crystal, case, functional, remark, Bader charge on F in the ground state [e], "QTAIM charge of F in the presence of the core hole, including the hole's charge [e]", Bader electrons gained by the adsorbate upon core-hole creation (overestimates the charge transfer)
amorphous HfO2 with 6.7 OH per nm², "F atom (bonded to S, and to Hf of the surface) of intact adsorbed SF4, coverage 0.84 per nm²", r2SCAN on r2SCAN+rVV10 geometries, "one small patch, and a learned potential made the glass", -0.66, 0.01, 0.23